First-principles data

When an In atom (bonded to 6 O; 3.29 Å from the defect) at interstitial H (charge -1; as H on metal; nearest metals Zn at 1.8 Å, In at 2.0 Å, In at 3.3 Å, In at 3.3 Å and In at 3.4 Å) in amorphous indium zinc oxide with an atomic In:Zn ratio of 5:1 is calculated with DFT-r2SCAN (remark: such values missed their lab check, which had only other elements; a learned potential made the glass; usually not the lowest form at this charge), the ¹¹⁵In NQCC (C_Q) is 175 MHz and the ηQ is 0.51.